DFT results

compound  case  method  remark  nuclear quadrupole coupling constant C_Q of ²H [MHz]  η (EFG)
amorphous indium-gallium oxide (1:5 In:Ga)  H atom (neighbours Ga at 1.65 Å (which has 4 O), In at 2.01 Å (5 O); nearest O at 2.65 and 2.75 Å) at an O vacancy holding one H (charge +1; as H on metal; the missing O was bonded to 1 In and 2 Ga; nearest metals Ga at 2.0 Å, In at 2.1 Å, Ga at 3.0 Å, Ga at 3.1 Å and Ga at 3.6 Å)  HSE06 on r2SCAN geometries  such values missed their lab check, which had only other elements; a learned potential made the glass  0.059  0.45
low-density amorphous InGaZnO₄ (5.24 g/cm³)  H atom (neighbours Zn at 1.62 Å (which has 3 O), Zn at 1.77 Å (4 O); nearest O at 2.56 and 2.58 Å) at an O vacancy with one H 2.6 Å away (charge -1; as H on metal; the missing O was bonded to 2 In and 2 Zn; the metals nearest to the vacant site are In at 1.6 Å, In at 2.0 Å, Zn at 2.2 Å, Zn at 2.3 Å and Ga at 3.4 Å)  LAK on r2SCAN geometries  such values missed their lab check, which had only other elements; a learned potential made the glass; metals trap two of the electrons, and in HSE06 such forms are almost never as stable as charge +1  0.049  0.64
amorphous gallium-zinc oxide (5:1 Ga:Zn)  H atom (neighbours Ga at 1.55 Å (which has 3 O); nearest O at 2.48 and 2.59 Å) at an O vacancy holding one H (charge +1; as H on metal; the missing O was bonded to 3 Ga; nearest metals Ga at 1.6 Å, Ga at 2.0 Å, Ga at 3.0 Å, Ga at 3.1 Å and Zn at 3.3 Å)  LAK on r2SCAN geometries  such values missed their lab check, which had only other elements; a learned potential made the glass; includes a lasting rearrangement of the glass  0.078  0.17
amorphous InGaZnO_x (In/Ga/Zn molar ratio 3/2/1)  H atom (neighbours Ga at 1.67 Å (which has 4 O), In at 2.05 Å (5 O); nearest O at 2.52 and 2.63 Å) at an O vacancy holding one H (charge +1; as H on metal; the missing O was bonded to 1 In, 1 Ga and 1 Zn; nearest metals Ga at 1.7 Å, In at 2.0 Å, Zn at 3.2 Å, Ga at 3.2 Å and In at 3.7 Å)  DFT (r2SCAN)  such values missed their lab check, which had only other elements; a learned potential made the glass; includes a lasting rearrangement of the glass  0.054  0.41
amorphous indium-gallium oxide (2:1 In:Ga)  H atom (neighbours In at 1.88 Å (which has 5 O), In at 2.07 Å (5 O); nearest O at 2.55 and 2.58 Å) at an O vacancy holding one H (charge -1; as H on metal; the missing O was bonded to 4 In; nearest metals In at 2.1 Å, In at 2.2 Å, In at 2.3 Å, In at 2.4 Å and Ga at 2.7 Å)  DFT (r2SCAN)  such values missed their lab check, which had only other elements; a learned potential made the glass; it may ionize in a larger cell; metals trap two of the electrons, and in HSE06 such forms are almost never as stable as charge +1; the sign means little, as η is near 1  0.032  0.97
amorphous InGaZnO_x (In/Ga/Zn molar ratio 1/3/2)  H atom (of a hydroxyl; nearest O at 0.987 and 1.90 Å; its O has Zn at 2.08 Å (which has 4 O), Zn at 2.08 Å (4 O), In at 2.17 Å (6 O)) at interstitial H (charge +1; as a hydroxyl; nearest metals Zn at 2.5 Å, Zn at 2.5 Å, In at 2.6 Å, In at 2.7 Å and In at 2.8 Å)  HSE06 on r2SCAN geometries  such values missed their lab check, which had only other elements; a learned potential made the glass  0.230  0.02
amorphous indium-zinc oxide (2:1 In:Zn)  H atom (of a hydroxyl; nearest O at 0.973 and 2.04 Å; its O has Zn at 1.96 Å (which has 4 O), Zn at 1.97 Å (4 O), In at 2.46 Å (5 O)) at interstitial H (charge -1; as a hydroxyl; nearest metals Zn at 2.3 Å, Zn at 2.4 Å, Zn at 2.7 Å, In at 2.7 Å and In at 3.0 Å)  LAK on r2SCAN geometries  such values missed their lab check, which had only other elements; a learned potential made the glass; it may ionize in a larger cell; metals trap two of the electrons, and in HSE06 such forms are almost never as stable as charge +1  0.268  0.06
amorphous gallium-zinc oxide (2:1 Ga:Zn)  H atom (neighbours Ga at 1.61 Å (which has 4 O), Zn at 1.87 Å (4 O); nearest O at 2.43 and 2.46 Å) at an O vacancy with one H 2.5 Å away (charge -1; as H on metal; the missing O was bonded to 2 Ga and 2 Zn; the metals nearest to the vacant site are Zn at 1.6 Å, Ga at 2.1 Å, Ga at 2.2 Å, Zn at 2.4 Å and Ga at 3.6 Å)  LAK on r2SCAN geometries  such values missed their lab check, which had only other elements; a learned potential made the glass; metals trap two of the electrons  0.081  0.23
amorphous Ga-Zn oxide (Ga:Zn = 1:1)  H atom (of a hydroxyl; nearest O at 0.972 and 2.34 Å; its O has Ga at 1.93 Å (which has 5 O), Zn at 1.98 Å (4 O), Zn at 2.31 Å (5 O)) at interstitial H (charge -1; as a hydroxyl; nearest metals Zn at 2.4 Å, Ga at 2.4 Å, Zn at 2.4 Å, Zn at 2.6 Å and Ga at 3.2 Å)  HSE06 on r2SCAN geometries  such values missed their lab check, which had only other elements; a learned potential made the glass; metals trap two of the electrons; includes a lasting rearrangement of the glass  0.278  0.05
amorphous indium-zinc oxide (1:5 In:Zn)  H atom (neighbours In at 1.81 Å (which has 5 O), Zn at 1.81 Å (4 O); nearest O at 2.54 and 2.56 Å) at interstitial H (charge -1; as H on metal; nearest metals In at 1.8 Å, Zn at 1.8 Å, Zn at 2.8 Å, Zn at 2.9 Å and Zn at 3.0 Å)  LAK on r2SCAN geometries  such values missed their lab check, which had only other elements; a learned potential made the glass; usually not the lowest form at this charge  0.069  0.12
amorphous In-Ga oxide (In:Ga = 1:2)  H atom (neighbours Ga at 1.60 Å (which has 3 O), In at 1.94 Å (5 O); nearest O at 2.62 and 2.62 Å) at an O vacancy holding one H (charge +1; as H on metal; the missing O was bonded to 1 In and 2 Ga; nearest metals Ga at 1.7 Å, In at 2.0 Å, Ga at 2.6 Å, Ga at 3.3 Å and In at 3.4 Å)  LAK on r2SCAN geometries  such values missed their lab check, which had only other elements; a learned potential made the glass  0.101  0.11
amorphous indium-gallium oxide (1:1 In:Ga)  H atom (neighbours Ga at 1.67 Å (which has 3 O), In at 1.84 Å (4 O); nearest O at 2.38 and 2.45 Å) at interstitial H (charge -1; as H on metal; nearest metals Ga at 1.7 Å, In at 1.8 Å, Ga at 2.7 Å, In at 3.1 Å and Ga at 3.3 Å)  DFT (r2SCAN)  such values missed their lab check, which had only other elements; a learned potential made the glass; usually not the lowest form at this charge; includes a lasting rearrangement of the glass  0.089  0.18
amorphous In-Ga-Zn oxide (In:Ga:Zn = 1:4:1)  H atom (neighbours Ga at 1.70 Å (which has 4 O), Zn at 1.84 Å (3 O); nearest O at 2.56 and 2.72 Å) at an O vacancy holding one H (charge +1; as H on metal; the missing O was bonded to 1 In, 1 Ga and 1 Zn; nearest metals Ga at 2.1 Å, Zn at 2.1 Å, In at 2.7 Å, Ga at 2.7 Å and Zn at 3.1 Å)  LAK on r2SCAN geometries  such values missed their lab check, which had only other elements; a learned potential made the glass  0.069  0.08
amorphous InGaZnO_x (In/Ga/Zn molar ratio 3/1/2)  H atom (neighbours In at 1.81 Å (which has 4 O), In at 2.16 Å (4 O); nearest O at 2.49 and 2.81 Å) at an O vacancy holding one H (charge -1; as H on metal; the missing O was bonded to 3 In; nearest metals In at 1.9 Å, In at 2.2 Å, In at 2.2 Å, Zn at 3.5 Å and Zn at 3.5 Å)  DFT (r2SCAN)  such values missed their lab check, which had only other elements; a learned potential made the glass; it may ionize in a larger cell; metals trap two of the electrons, and in HSE06 such forms are almost never as stable as charge +1; includes a lasting rearrangement of the glass  0.063  0.01